Simulation summary

We ran r²SCAN on Al2 Li1 Rh1 (Fm-3m) and found that its calculated band gap is 0.00 eV.

When Zr2Rh3Ir3Au4 (P-3m1) is calculated with r²SCAN, the calculated band gap is 0.00 eV.

We ran HSE06 on HgTiO3 (C2/m) and found that its calculated band gap is 3.28 eV.

When Ac2AlTiO5N (I4mm) is calculated with HSE06, the calculated band gap is 3.95 eV.

We ran HSE06 on Al1 Ga1 Gd1 O6 Y1 (P-1) and found that its calculated band gap is 6.85 eV.

We ran HSE06 on Bi1 Cs3 S4 (Pnma) and found that its calculated band gap is 2.30 eV.

We ran HSE06 on Al1 Ge2 K1 P4 (I-4m2) and found that its calculated band gap is 0.00 eV.

We ran r²SCAN on Al9 Ir2 La1 (P6/mmm) and found that its calculated band gap is 0.00 eV.

When N8 Sb3 Sc9 (P3m1) is calculated with r²SCAN, the calculated band gap is 0.00 eV.

When I4 Mg2 Se1 Sn1 (Cmcm) is calculated with r²SCAN, the calculated band gap is 2.08 eV.

When Rb2 Se1 (Pnma) is calculated with HSE06, the calculated band gap is 2.64 eV.

We ran HSE06 on La1 Mo2 O9 Sb1 (C2/c) and found that its calculated band gap is 4.32 eV.